Within DD-RSH-CAM, ε-bismuth oxide is found to have a calculated smallest direct gap of 3.792 eV and a median energy of the optical transitions of 7.636 eV. When Bi2O3 (β, tetragonal, P-421c) is measured, the band gap is 2.58 eV.
Within PBEsol+SOC, Ni2Co5Cu (Cmmm, orthorhombic) is found to have a net magnetic moment of 1.15 μB per atom.
Cd4SnSe5 (R-3m) (on the lattice of Cd4SnS5) was studied in LDA, where its density of states within about 0.2 eV of the Fermi level equals 0.115 states/eV per atom.
TiNbNi2Zn2 (P-3m1, trigonal) was studied in SevenNet-l3i5 (machine-learned potential), where its elastic constant C44 equals 35.93 GPa, its Poisson's ratio (Hill average) equals 0.372, its longitudinal speed of sound in a polycrystal equals 5.330 km/s, its transverse speed of sound in a polycrystal equals 2.404 km/s and its elastic Debye temperature equals 334.9 K.
Ti5W4Ir (P4/mmm, tetragonal) was studied in r²SCAN, where its formation energy equals -0.15 eV per atom.
Within HSE, NiAgSn2 (P21/m, monoclinic) is found to have a formation energy of -0.01 eV per atom.
Within SCAN+rVV10, Ti2Pt3 (Immm, orthorhombic) (remark: doubtful: it includes the strain energy of another functional's geometry) is found to have a formation energy of -1.14 eV per atom.
Within r²SCAN, Ti2CuAl (Pmmm) (+3% biaxial strain in the (001) plane, other dimensions held) is found to have a density of states within about 0.2 eV of the Fermi level of 0.783 states/eV per atom, an energy relative to the unstrained cell of 22.89 meV/atom and a mean in-plane stress, positive in tension of 7.882 GPa.